{"compound": "trigonal Ba₄Ir₉O₂₇", "space_group": "No. 164", "system": "double counting: following, kelvin: 600", "method": "r2SCAN+DMFT at 600 K", "DMFT magnetic-ion character of the band-edge states (lesser of the two edge values, 0 if there is no gap or a broad band defines it) [%]": 0.00}
{"compound": "L10 iron palladium", "space_group": "No. 123", "system": "double counting: fixed, kelvin: 600", "method": "r2SCAN+DMFT at 600 K with a fixed double counting", "DMFT magnetic-ion character of the band-edge states (lesser of the two edge values, 0 if there is no gap or a broad band defines it) [%]": 0.00}
{"compound": "hexagonal YCo₃B₂", "space_group": "No. 191", "system": "double counting: fixed, kelvin: 600", "method": "r2SCAN+DMFT at 600 K with a fixed double counting", "DMFT magnetic-ion character of the band-edge states (lesser of the two edge values, 0 if there is no gap or a broad band defines it) [%]": 0.00}
{"compound": "rhombohedral TiV₂Tc₂", "space_group": "No. 166", "system": "double counting: fixed, kelvin: 1200", "method": "r2SCAN+DMFT at 1200 K with a fixed double counting", "DMFT magnetic-ion character of the band-edge states (lesser of the two edge values, 0 if there is no gap or a broad band defines it) [%]": 0.00}
{"compound": "tetragonal Lu₂FeIr₅B₂", "space_group": "No. 127", "system": "double counting: fixed, kelvin: 600", "method": "r2SCAN+DMFT at 600 K with a fixed double counting", "DMFT magnetic-ion character of the band-edge states (lesser of the two edge values, 0 if there is no gap or a broad band defines it) [%]": 0.00}
{"compound": "Fe2Co3Al", "space_group": "P-3m1", "system": "double counting: fixed, kelvin: 600", "method": "r2SCAN+DMFT at 600 K with a fixed double counting", "DMFT magnetic-ion character of the band-edge states (lesser of the two edge values, 0 if there is no gap or a broad band defines it) [%]": 0.00}